DFT results

crystal, space group, system, method, result
ordered GeS0.5Se0.5, P2_1/m, "sheet, 1L", DFT-LDA, formation energy per atom -0.19 eV/atom
(11-20) Na2HCl surface, R-3m, 5.6-Å-thick slab, GGA-PBE, conduction band minimum below the vacuum level 1.56 eV
2H-Au, -, "Ni_Au defect, 1 out of 36", MACE-MPA-0 (machine-learned potential), substitution energy 0.43 eV
ordered Mo0.25W0.75S2, Imm2, "V_S^× defect (site 1 of 4), 24 atoms per supercell, pure elements as reference", PBE+D3(BJ), formation energy 3.48 eV